DFT results

With MS-PBEl, we obtain for cubic HgCd3Te4 (Pm-3m) a volume of 27.9 Å³/atom.